Calculated properties

YMg₂Au₄Zn in R3̄m | r2SCAN | formation energy -0.60 eV/atom